DFT results

## reaction Ru(tmm)(CO)3* → Ru(CO)3* + tmm* on Ru(0001) precovered with 7.5 H per nm², 1.59 nm² cell, tmm: trimethylenemethane
optB88-vdW//rev-vdW-DF2 results
remark: the same calculation in rev-vdW-DF2 missed its lab check on clean surfaces' barriers; DFT didn't follow the whole path
transition-state level on the energy profile, with the gas-phase reactant as zero: -2.48 eV

## isolated neutral Se–Pt atom pair, head-on approach along the lowest potential curve found, at the stated c.m. energy
scalar-relativistic r2SCAN results
remark: not checked against measurements; lacks spin-orbit coupling, which matters here
turning-point distance for a collision energy of 1 eV: 1.723 Å
turning-point distance for a collision energy of 3 eV: 1.674 Å
turning-point distance for a collision energy of 10 eV: 1.557 Å
turning-point distance for a collision energy of 30 eV: 1.386 Å
turning-point distance for a collision energy of 100 eV: 1.153 Å